DFT results

1. O vacancy (V_O) in an MIM stack of amorphous ZrO₂ with Pt(111) electrodes, within the amorphous ZrO₂ layer, d = 3.9 Å from the electrode's outermost plane, interface 1, 3 Zr neighbours, 9.9×10¹³ cm^-2: LAK (remark: one site in one model; includes another atom's leaving its site; includes a wider rearrangement of the stack; run without spin; not checked against measurements) formation energy with the electron reservoir at the electrode Fermi level and O₂ molecules as the atomic reservoir 2.43 eV, O scavenging energy with the electrode interior taking up this site's O interstitially (negative = energy gain) 3.33 eV, ΔE_seg of O from this site to the nearer interface (negative = favourable) 1.10 eV
2. SiH₂Cl₂ on clean Cu(111), intact molecule, surface coverage 1.14 nm^-2: r2SCAN+rVV10 net QTAIM charge of the adsorbate -0.22 e, Φ(with adsorbate) − Φ(without adsorbate) 0.07 eV
3. yttrium rhodium silicide (YRh₃Si₂) (space group Imma), geometry optimized at the r²SCAN level, axis convention c < a < b: HSE ρ₀λ product along a (constant mean free path approximation) 23.8 ×10⁻¹⁶ Ω m², product of bulk resistivity and electron mean free path for current along b, with constant mean free path 70.8 ×10⁻¹⁶ Ω m², resistivity–mean free path product for transport along c, constant-λ approximation 76.3 ×10⁻¹⁶ Ω m², resistivity × mean free path (constant MFP, based on direction-averaged conductivity) 43.3 ×10⁻¹⁶ Ω m²
4. gas-phase reaction SbH2(OSiMe3) → SbH + SiMe3(OH): r2SCAN-D4//PBE0-D3(BJ) (remark: not checked against measurements; the products need a change of spin) Δ‡H at 298 K (one step) 191.9 kJ/mol
5. 4H-SiC (space group P63mc), Sc on Si's site, on the 2a site with 4 C neighbours at a mean 1.88 Å: DD-RSH-CAM (remark: a lower state may be missing; this method missed its lab check on levels) emission bandwidth at room temperature for electron capture by a center of charge 0 0.47 eV
6. wurtzite ZnO containing 33.3 at.% magnesium relative to total cations, (0001) film, equibiaxial strain +3%, one SQS realization (Zn₃₂Mg₁₆O₄₈), single polarization domain: r2SCAN+rVV10 (remark: not checked against measurements) stiffness matrix element C11 198 GPa, stiffness matrix element C12 113 GPa, stiffness matrix element C13 107 GPa, stiffness matrix element C33 115 GPa, stiffness matrix element C44 52 GPa
7. intermetallic Al₃Sc (space group Pm3̄m), bound N–vacancy pair, with the vacancy on the Sc site,, N with 4 Al and 1 Sc neighbors, incl. vacancy formation, μ_N from NH₃ with H₂ released, μ_Sc from pure Sc: r2SCAN+rVV10 on rescaled r2SCAN geometries (remark: not checked against measurements) solution energy E_sol excluding zero-point energy 2.51 eV, impurity solution energy after r2SCAN zero-point correction 2.08 eV
8. baddeleyite-type HfO₂, silicon dopant on a hafnium site, charge +1, spin 1/2, about C1 symmetry, nucleus: O with 1 Si at 1.79 Å and 2 Hf at 2.39 to 2.51 Å, 2.19 Å from the atom with the most spin: HSE site-projected net spin of p character (PAW sphere) 0.385 electrons
9. P63mc phase of ZnO incorporating 2.6×10²¹ Nb atoms per cm³ in place of 6.25% of its Zn atoms, neutral dopants in a periodic supercell, undoped r2SCAN lattice parameters, without SOC: HSE06 on r2SCAN geometries (remark: not checked against measurements) rigid-band Fermi level above the CBM of the pristine host at the same electron density 1.760 eV, density of states at E_F with the host bands unperturbed and E_F shifted to give the same electron concentration 3.1e+21 per eV per cm³
10. the gas-phase reaction Si(NMe2)4 → Si(NMe2)3 + NMe2: PBE0-D3(BJ) interatomic distance from silicon to the nitrogen atom of the leaving ligand in the reactant 1.720 Å, total Wiberg-Mayer bond order to the leaving ligand 0.81, relaxed force constant of the bond that breaks 415 N/m, Bader charge of the leaving ligand in the reactant -0.79 e, electronic bond dissociation energy without fragment relaxation 413 kJ/mol
11. gas-phase dissociative electron attachment e⁻ + CF3C≡CF → C3F3 + F⁻, parent molecule: tetrafluoropropyne: r2SCAN-D4//ωB97X-D3(BJ) (remark: not checked against measurements) thermodynamic energy threshold E_thr at 0 K 1.31 eV
12. amorphous gallium-zinc oxide (1:5 Ga:Zn), O atom (bonded to 4 Zn; 3.08 Å from the defect) at an O vacancy holding one H (charge +1; as H on metal; the missing O was bonded to 4 Zn; nearest metals Zn at 1.7 Å, Zn at 2.1 Å, Zn at 2.8 Å, Zn at 3.2 Å and Zn at 3.6 Å): r²SCAN (remark: not checked against measurements; a learned potential made the glass; includes a lasting rearrangement of the glass; without the cell's charged background, about 0.2 eV higher per unit of positive charge; with the core hole its sign may differ) ΔE_B(O 1s, initial state) with respect to the pristine-film O average 0.05 eV, initial-state O 1s core-level binding energy shift relative to the same atom in the defect-free structure -0.09 eV
13. epitaxial Nb strained to the in-plane lattice of Re(0001): rev-vdW-DF2 (remark: the same calculation in r2SCAN+rVV10 missed its lab check on wetting; a layer relaxed to another structure in this method) formation energy per atom of monolayer 2 relative to the unstrained bulk metal 0.25 eV, formation energy per atom of monolayer 3 relative to the unstrained bulk metal 0.25 eV
14. tantalum carbide (TaC) (space group Fm3̄m), vacancy-mediated aluminum diffusion, substitutional on the C site, paired with V_C: HSE06 on r2SCAN geometries (remark: not checked against measurements; a hybrid on so coarse a k-mesh is unreliable in a metal; activation energies built on it missed their lab check) barrier to long-range 3D migration 2.23 eV
15. the product complex of the gas-phase protolysis MoOF4 + HI → MoOF3I + HF, singlet: PBE0-D3(BJ)//ωB97X-D3(BJ) (remark: not checked against measurements) enthalpy change from the free reactants at 298 K -8.3 kJ/mol
16. tetragonal (P42/nmc) HfO₂ co-doped with 3.12 at.% Al and 3.12 at.% Ta (cation basis), cell and ions relaxed to zero stress, single Hf₃₀AlTaO₆₄ SQS cell: GGA-PBEsol (remark: not checked against measurements; the tetragonal cell is distorted, and is tetragonal only on average; the cell is held, and may deform if free) average high-frequency dielectric constant ε_∞ 5.05